First-principles data

triclinic Ag3Ga2Sn2 in #2 by r2SCAN meta-GGA -> total DOS at the Fermi energy calculated with SOC 0.33 per eV per atom